[PBEsol on r2SCAN geometries] amorphous Zr2Al2O7 with one added Ag atom, averaged over the lowest-energy site in each cell (remark: not checked against measurements; a learned potential made the glass; charge or spin leaves the guest in some cells): E(+/-) - E_VBM = 2.93 eV
[HSE] Si-I, (Pt_Si + H_i) complex, lowest-energy structure taken separately for each charge: E(+/0) - E_VBM = 0.34 eV, dε(+1/0)/dP, referenced to the VBM = 1 meV/GPa, d[EC − ε(+1/0)]/dP = -19 meV/GPa
[HISS] zinc-blende InP (space group F-43m), In on P's site, net spin 2 μB at charge 0 and 1 μB at charge -1 (remark: this method missed its lab check): E(0/-) - E_VBM = 1.15 eV, E_CBM - E(0/-) = 0.58 eV
[r2SCAN with HSE06 band edges] wurtzite BeO (space group P63mc), interstitial Ag (remark: a lower state may be missing; the guest may have taken a host atom's site; less sure for a partly filled d or f shell; the carriers may be the host's own; the host's gap may be too narrow): E(+/0) - E_VBM = 6.54 eV, E_CBM - E(+/0) = 3.02 eV, E(0/-) - E_VBM = 7.25 eV, E_CBM - E(0/-) = 2.31 eV
[DD-RSH-CAM] tetragonal MgZnSe2 (space group P-4m2), Cl_i defect, atomically ordered alloy (remark: a lower state may be missing; a charge may not be stable; the guest may have taken a host atom's site; this method missed its lab check): E(2+/+) - E_VBM = 0.13 eV, E_CBM - E(2+/+) = 3.62 eV
[HISS] anatase TiO2, Fe_Ti defect, spin-polarized, total moment 4 μB at charge state 0 and 5 μB at charge state -1 (remark: this method missed its lab check): E(0/-) - E_VBM = 1.25 eV, E_CBM - E(0/-) = 3.22 eV
[HSE] cubic Mg3CdTe4 (space group P-43m), Si_Te defect, atomically ordered alloy (remark: spin-orbit coupling matters here, and is left out; the host's gap may be too narrow): E(2+/0) - E_VBM = 0.88 eV, E_CBM - E(2+/0) = 1.88 eV, E(0/-) - E_VBM = 1.38 eV, E_CBM - E(0/-) = 1.37 eV, E(-/2-) - E_VBM = 2.17 eV, E_CBM - E(-/2-) = 0.58 eV
[HSE] wurtzite GaN (space group P63mc), Si on Ga's site next to a vacancy of Ga, in its lowest form at each charge (remark: not checked against measurements): E(-/2-) - E_VBM = 1.92 eV, dε(-1/-2)/dP, referenced to the VBM = 3 meV/GPa, d[EC − ε(-1/-2)]/dP = 35 meV/GPa
[DD-RSH-CAM] trigonal YOF, Rh_Y defect (remark: less sure for a partly filled d or f shell; the carriers may be the host's own; a charge may not be stable; the host's gap may be too wide): E(3+/2+) - E_VBM = 1.14 eV, E_CBM - E(3+/2+) = 7.39 eV, E(2-/3-) - E_VBM = 7.04 eV, E_CBM - E(2-/3-) = 1.48 eV, E(3-/4-) - E_VBM = 7.66 eV, E_CBM - E(3-/4-) = 0.86 eV
[r²SCAN] CuAu-I ordered InGaAs2, In_As defect, ordered alloy, ground-state structure in each charge state (remark: the spin is unsure; not checked against measurements): E(+/0) - E_VBM = 0.05 eV, dε(+1/0)/dP, referenced to the VBM = -26 meV/GPa, d[EC − ε(+1/0)]/dP = 122 meV/GPa
[DD-RSH-CAM] cubic MgZn7Se8 (space group F-43m), Fe_Zn defect, ordered-alloy host, Wyckoff position 24g, coordinated by 4 Se atoms (mean bond length 2.46 Å) (remark: less sure for a partly filled d or f shell; this method missed its lab check): E(+/0) - E_VBM = 0.65 eV, E_CBM - E(+/0) = 2.55 eV
[HSE06 + a hydrogenic model with r2SCAN's band mass] rock-salt PbSe, Zn_i defect (remark: a lower state may be missing; spin-orbit coupling matters here, and is left out; this method missed its lab check): E(2+/+) - E_VBM = 0.72 eV, E_CBM - E(2+/+) = 0.00 eV, E(+/0) - E_VBM = 0.72 eV, E_CBM - E(+/0) = 0.00 eV
[HISS] α-Al2O3 (space group R-3c), C on O's site next to interstitial H, net spin 1 μB at charge -2 and 0 μB at charge -3 (remark: one charge is never the lowest (negative U); the pair isn't bound at some charges; this method missed its lab check): E(2-/3-) - E_VBM = 6.04 eV, E_CBM - E(2-/3-) = 3.41 eV
[r²SCAN] ZrSiO4 (space group I41/amd), F on O's site next to a vacancy of Si, in its lowest form at each charge (remark: not checked against measurements): E(0/3-) - E_VBM = 1.77 eV, dε(0/-3)/dP, referenced to the VBM = 14 meV/GPa, d[EC − ε(0/-3)]/dP = 13 meV/GPa
[DD-r2SCAN] baddeleyite-type HfO2, (Sr_Hf + Ti_Hf) complex, lowest-energy structure taken separately for each charge (remark: the pair may not be bound; not checked against measurements): E(2-/3-) - E_VBM = 4.80 eV, dε(-2/-3)/dP, referenced to the VBM = 24 meV/GPa, d[EC − ε(-2/-3)]/dP = -16 meV/GPa
[HSE] alpha-Ge, (Ga_Ge + Vac_Ge) complex, lowest-energy structure taken separately for each charge (remark: the spin is unsure): E(-/2-) - E_VBM = 0.44 eV, dε(-1/-2)/dP, referenced to the VBM = -7 meV/GPa, d[EC − ε(-1/-2)]/dP = 57 meV/GPa
[DD-r2SCAN] monoclinic ZrO2 (space group P2_1/c), N_i defect, total spin moment of 0 μB in the +5 charge state and 1 μB in the +4 charge state, with a metastable structure in the +5 charge state (remark: one charge is never the lowest (negative U); an unsure charge correction; the host itself traps this carrier about as well): E(5+/4+) - E_VBM = 0.63 eV, E_CBM - E(5+/4+) = 5.38 eV
[HSE06 on r2SCAN geometries] amorphous TiSi2O6 with one added Mo atom, averaged over the lowest-energy site in each cell (remark: not checked against measurements; a learned potential made the glass; charge or spin leaves the guest in some cells; an electronic state is unsure): E(+/0) - E_VBM = 3.86 eV
[HSE] 4H-SiC, (P_C + H_i) complex, at the k site of the C sublattice, magnetization 1 μB (charge state +1) and 0 μB (charge state 0), metastable geometry in charge state +1 (remark: one charge is never the lowest (negative U)): E(+/0) - E_VBM = 0.43 eV, E_CBM - E(+/0) = 2.71 eV
[HSE] cubic InAl3As4 (space group P-43m), Ta_i defect, atomically ordered alloy (remark: a lower state may be missing; spin-orbit coupling matters here, and is left out; less sure for a partly filled d or f shell; this method missed its lab check): E(2+/+) - E_VBM = 1.13 eV, E_CBM - E(2+/+) = 1.02 eV, E(+/0) - E_VBM = 1.58 eV, E_CBM - E(+/0) = 0.57 eV
[r2SCAN+rVV10 on r2SCAN geometries] amorphous LaAlO3 with one added Ni atom, averaged over the lowest-energy site in each cell (remark: not checked against measurements; a learned potential made the glass): E(3+/2+) - E_VBM = 0.31 eV, E(2+/+) - E_VBM = 2.24 eV, E(+/0) - E_VBM = 2.56 eV
[DD-RSH-CAM] YAG (Y3Al5O12) (space group Ia-3d), Re on Y's site (remark: spin-orbit coupling matters here, and is left out; less sure for a partly filled d or f shell; the host's gap may be too wide): E(0/-) - E_VBM = 5.75 eV, E_CBM - E(0/-) = 2.33 eV, E(-/2-) - E_VBM = 7.10 eV, E_CBM - E(-/2-) = 0.98 eV
[rev-vdW-DF2] Cd replacing B next to a vacant N site in a free-standing h-BN monolayer (remark: the electrons may not be bound; such values missed their lab check): E(-/2-) - E_VBM = 5.50 eV, ε(-1/-2) − E_vac = -0.47 eV
[r2SCAN with HSE06 band edges] HfZrO4 (space group P2_1), Cr_i defect, atomically ordered alloy (remark: a lower state may be missing; less sure for a partly filled d or f shell; a charge may not be stable; the host's gap may be too narrow): E(+/0) - E_VBM = 4.41 eV, E_CBM - E(+/0) = 1.30 eV, E(0/-) - E_VBM = 4.44 eV, E_CBM - E(0/-) = 1.26 eV